Calculated properties

[the study of doping limits (r²SCAN+rVV10, against HSE06's band edges)] trigonal Hf2GeSeS4 (P3m1): n-type doping limit below the conduction-band bottom = -0.42 eV
[the study of doping limits (r²SCAN, against HSE06's band edges)] tetragonal ordered Sn0.2Ge0.8 (I4_1/a): n-type doping limit below the conduction-band bottom = -0.74 eV
[the study of doping limits (r²SCAN+rVV10, against HSE06's band edges)] trigonal ordered Mg0.5Cd0.5Se0.5S0.5 (P3m1): n-type doping limit below the conduction-band bottom = -0.27 eV, p-type doping limit above the valence-band top = -0.33 eV
[the study of doping limits (r²SCAN, against HSE06's band edges)] monoclinic MgAuScO3 (P2_1/m): n-type doping limit below the conduction-band bottom = 3.28 eV, p-type doping limit above the valence-band top = -0.81 eV
[the study of doping limits (r²SCAN, against HSE06's band edges)] rhombohedral ordered K1.75Na0.25Sn2O3 (R32): n-type doping limit below the conduction-band bottom = 0.72 eV
[the study of doping limits (r²SCAN+rVV10, against HSE06's band edges)] half-Heusler ZrPdGe (F-43m): n-type doping limit below the conduction-band bottom = -0.61 eV
[the study of doping limits (r²SCAN, against HSE06's band edges)] Cu2CdSnSeS3 (Cm): n-type doping limit below the conduction-band bottom = 0.15 eV, p-type doping limit above the valence-band top = 0.24 eV, higher doping limit = 0.24 eV
[the study of doping limits (r²SCAN, against HSE06's band edges)] monoclinic K2CuPO4 (C2/m): n-type doping limit below the conduction-band bottom = 2.50 eV